When diffusion of Si along the (10-12)[1-210] symmetric tilt GB in hcp Ru is calculated with RPBE (remark: the same calculation in r2SCAN missed its lab check; may depend on the cell's width), the change in diffusion activation energy from bulk to boundary (direction of lowest activation energy) is -0.83 eV and the effective boundary activation energy with segregation, Q_gb + E_seg, minus the bulk activation energy (lowest-Q direction) is -1.82 eV.
We ran PBEsol on Ru diffusion along the coincidence interface of Rh(111) with O-terminated α-quartz SiO₂(0001) (13:4 coincidence cell, rotation angle 13.9°, SiO₂ strained by -1.5% and -1.5%) (remark: the same calculation in r2SCAN missed its lab check; an idealized interface; not relaxed in its magnetic state) and found that its change in diffusion activation energy from bulk to boundary (direction of lowest activation energy) is -1.39 eV and its effective boundary activation energy with segregation, Q_gb + E_seg, minus the bulk activation energy (lowest-Q direction) is -1.81 eV.
We ran RPBE on Ta self-diffusion along the Σ7 (321)[-111] symmetric tilt grain boundary in bcc Ta (remark: the same calculation in r2SCAN missed its lab check; metastable, as the host can rebuild around the defect; may depend on the cell's width) and found that its change in diffusion activation energy from bulk to boundary (direction of lowest activation energy) is -1.55 eV.